According to GFN1-xTB (tight binding), CuPt-ordered InP0.5As0.5 has a volume of 27.2 Å³ per atom.
At the r2SCAN meta-GGA level, ScGaO3 in P6_3/mmc, #194 (+2.4% (11-20) biaxial strain) shows a volume of 11.3 Å³ per atom.